Computed values

Within r2SCAN+U, Cu2EuNaF8 in I422 is found to have a formation energy relative to the convex hull of 0.0 meV/atom and a crystallographic density D_x of 5.01 g cm⁻³.